Simulation summary

Compound  Case  Theory  Remark  Result
bare Ir(111)  C atom (in CH3; bonded to 3 H, and to Ir of the surface) of the adsorbed product of the step Pt(MeCp)Me3 → Pt(MeCp)Me2* + Me*, coverage 0.98 per nm²  RPBE ΔSCF on r2SCAN+rVV10 geometries  its lab check passed, but had no case like this; the product may have lower forms  C 1s core-level binding energy (CLBE, Fermi-level reference, aligned to one measured peak) 282.94 eV
Si(100)-p(2×2) (clean, buckled dimers)  C atom (bonded to 3 H and C; one of 4 alike) of intact adsorbed SiH3(NiPr2), at a coverage of 0.85/nm²  r2SCAN ΔSCF on r2SCAN+rVV10 geometries  its lab check passed, but had no case like this; at best metastable, as a reacted form is lower  C 1s XPS peak position on a binding-energy scale zeroed at the adsorbate-free surface's vacuum level and calibrated with one measured line 289.92 eV